gaseous Ru(C6H6)⁺, doublet, cation of: (benzene)ruthenium
functional: r2SCAN-D4//ωB97X-D3(BJ)
electronic energy of the quartet relative to the doublet: 0.47 eV

the aqueous reaction H3PO4 + InCl2(NH2)(H2O) → NH3 + P(O)(OH)2(OInCl2(H2O)), undissociated molecules at 1 mol/L in pure water, no explicit solvent
functional: ωB97M-V/SMD//B3LYP-D4
remark: checked against only a few measurements
free energy of reaction ΔGr (T = 25 °C): 3.3 kJ/mol
electronic energy change of the reaction: -8.7 kJ/mol

zinc-blende InP (F-43m), As on In's site, neutral, 1e20 defects/cm³
functional: PBEsol (partly with r2SCAN force constants) + T-matrix and Boltzmann transport
remark: the same calculation in r2SCAN missed its lab check; from a small supercell, whose images affect the defect strongly
κ_lat at room temperature with boundary scattering (L = 20 nm): 3.31 W/(m·K)
κ_lat at room temperature with boundary scattering (L = 100 nm): 6.12 W/(m·K)
κ_lat at room temperature with boundary scattering (L = 1000 nm): 9.49 W/(m·K)

Pt vacancy in a stack of monoclinic HfO2(010) between Pt(111) electrodes, outermost electrode layer at interface 1, site coordinated by 1 O + 9 Pt, 9.4×10¹³ cm⁻²
functional: DFT (r2SCAN)
remark: one site in one model; not checked against measurements
formation energy at the electrode's Fermi level (against fcc Pt): 1.18 eV

gas-phase dissociation ZnMe2(OMe2) → ZnMe(OMe2) + CH3
functional: PBE0-D3(BJ)//ωB97X-D3(BJ)
remark: not checked against measurements
bond dissociation energy D_0: 3.09 eV

OH/H-terminated Si(100)-(2×1) (one of each per dimer, all OH on the same side of the dimer row), Cl atom (bonded to Mo; one of 2 alike) of intact adsorbed MoO2Cl2, θ = 0.85 nm⁻²
functional: PBEsol ΔSCF on r2SCAN+rVV10 geometries
remark: its lab check passed, but had no case like this; at best metastable, as a reacted form is lower; less sure, as electrons probably drifted into a level that the hole pulls down
Cl 2p3/2 XPS peak position on a binding-energy scale zeroed at the adsorbate-free surface's vacuum level and calibrated with one measured line: 203.67 eV

the gas-phase dissociative ionization e⁻ + MnF4 → MnF3 + F⁺ + 2 e⁻
functional: r2SCAN-D4//ωB97X-D3(BJ)
remark: not checked against measurements
thermodynamic threshold energy at 0 K: 20.60 eV

4H-SiC, substitutional Fe on the Si site, 4H polytype, charge -2, spin 2, on the hexagonal site of Si, about Cs symmetry, nucleus: C with 3 Si at 1.82 Å and 1 Fe at 2.04 Å, 2.04 Å from the atom with the most spin, mean of 2 alike
functional: r2SCAN on HSE06 geometries
remark: sensitive to the k-mesh; in a test radical the isotropic part was over 25% off the all-electron value
A_iso(¹³C): -0.75 MHz
dipolar ¹³C hyperfine coupling constant T (A∥ = a_iso + 2T): 1.89 MHz

gas-phase dissociative ionization e⁻ + AlCl3(PMe3) → AlCl2(PMe3)⁺ + Cl + 2 e⁻
functional: r2SCAN-D4//ωB97X-D3(BJ)
remark: not checked against measurements
thermodynamic threshold energy at 0 K: 10.91 eV

polar Pca2₁ Hf0.5Zr0.5O2 containing Be on 9.38% of cation sites together with compensating O-site vacancies on 4.69% of O sites, cell and ions relaxed to zero stress, single Zr15Hf14Be3O61 SQS cell
functional: r2SCAN+rVV10
mean Born effective charge on Be atoms: 2.07 e
mean Born effective charge on Hf atoms: 5.12 e
mean Born effective charge on Zr atoms: 5.23 e
mean Born effective charge on O atoms: -2.56 e

monoclinic ZrO2 (P21/c), Si migration by the vacancy mechanism, path: the lowest for long-range travel within one plane, on Zr's site, paired with a vacancy of Zr, charge -4
functional: hybrid DFT (HSE06)
remark: not checked against measurements
diffusion barrier: 4.75 eV

gas-phase reaction GeCp2 + H2O → GeCp(OH) + CpH
functional: r2SCAN-D4//PBE0-D3(BJ)
remark: not checked against measurements
enthalpy of reaction at 298 K: -5.6 kJ/mol

the aqueous equilibrium [TeCl4(H2O)2] + Cl⁻ ⇌ [TeCl5]⁻ + 2 H2O
functional: PBE0-D3(BJ)/SMD//B3LYP-D4 with 12 explicit outer waters
remark: the same calculation in ωB97M-V/SMD missed its lab check; the method's mean absolute error on like measurements is 2.2 log units
log10 of the complex formation constant at 25 °C: 0.1

reaction chain-C6* → 2 CCC* on Ru/Si-terminated CsCl-type RuSi(110), chain-C6: a chain of bare carbon atoms
functional: optB88-vdW//rev-vdW-DF2
remark: not checked against measurements
reaction energy relative to isolated adsorbed species, without coadsorbate interactions: 0.88 eV

adsorbate-free α-Al2O3(0001), band of the rock of CH3 bonded to Si (mixed with the antisymmetric Si-C stretch of CH3 bonded to Si; the 3rd highest in wavenumber of 3 such; 2 modes per cell) at the reacting site after the step SiMe3(NMe2) → SiMe3* + NMe2*, cell area 1.4 nm²
functional: DFT (PBEsol)
remark: not checked against measurements; the product may have lower forms; rough, from few k-points
in-plane infrared intensity Ix + Iy per cell: 9.1 km/mol

amorphous In-Ga-Zn-O (In:Ga:Zn = 1:2:1), O atom (neighbours Ga at 1.83 Å (which has 4 O), Ga at 1.86 Å (5 O), In at 2.13 Å (5 O)), quenched, defect-free, sample ID 3, 1 eV broadening applied, energy calibrant: measured ZnO peak
functional: r2SCAN with a full core hole
remark: such values missed their lab check; a learned potential made the glass
O K-edge onset energy (σ = 0.25 Mb): 532.87 eV
absorption-weighted mean photon energy ⟨E⟩ at the O K edge from 528 to 548 eV: 538.75 eV
O K-edge XAS peak position (1st of 2 peaks): 535.4 eV
energy position of oxygen K-edge XANES peak 2 of 2: 538.0 eV